DFT results

When cubic CuAt (F-43m, no. 216) is calculated with DFT-HSE06, the computed direct band gap is 1.35 eV.
When tetragonal CsInH₄ (I4₁/amd, no. 141) is calculated with DFT-HSE06, the computed direct band gap is 5.13 eV.
When SrHgO2 (R-3m) is calculated with DFT-HSE06, the computed direct band gap is 4.26 eV, the theoretical density is 6.52 g/cm³ and the energy relative to competing phases is -193 meV/atom.
We ran DFT-HSE06 on monoclinic NaAs₄O₆Br (C2/m, no. 12) and found that its computed direct band gap is 4.52 eV.